tetragonal Br5 Cs2 O1 Ta1 in No. 107 was studied in hybrid DFT (HSE06), where its CBM effective mass equals 1.40 mₑ.
Within HSE06+D3, orthorhombic nitrogen in No. 71 (at a pressure of 4.5 GPa) is found to have a CBM effective mass of 1.34 mₑ.
Within WC, trigonal Hf3 Ni1 Pt2 Si3 in No. 156 is found to have a CBM effective mass of 1.00 mₑ.
Within DFT (PBEsol), trigonal Bi1 Br6 Cd1 Cs1 in No. 163 is found to have a CBM effective mass of 0.96 mₑ.
Within DFT (r2SCAN), triclinic Ca1 Ga2 P4 Sr2 in No. 1 (ε_[100] = +1.5%, uniaxial) is found to have a CBM effective mass of 0.43 mₑ.
Within rVV10, triclinic C14H4S12 in No. 2 (ε_[010] = +1%, uniaxial) is found to have a CBM effective mass of 2.49 mₑ.
Within DFT (PBEsol), orthorhombic ordered Mg0.5Zn0.25Hg0.25Te in No. 39 is found to have a CBM effective mass of 0.11 mₑ.
Within DFT (LDA), rhombohedral ordered ZnGa1.5Al0.5O4 in No. 166 (applied [1-100]–[0001] shear of +1.8%) is found to have a CBM effective mass of 0.27 mₑ.
Within DFT (r2SCAN), tetragonal ordered Cd0.8Mg0.2Se in No. 82 is found to have a CBM effective mass of 0.13 mₑ.
monoclinic C1 F3 I3 Sn1 in No. 12 was studied in DFT (LDA), where its CBM effective mass equals 1.17 mₑ.
Within rVV10, triclinic C12H12N2Te2 in No. 2 (ε_[001] = +3%, uniaxial) is found to have a CBM effective mass of 0.86 mₑ.
triclinic C12H18Cd2Cl4N6Se2 in No. 2 was studied in rVV10 (remark: doubtful), where its CBM effective mass equals 2.88 mₑ.